First-principles data

Crystal; Symmetry; Method; Formation energy [eV per atom]
Ti3Ir3SiGe2; P-62m; r2SCAN meta-GGA; -0.89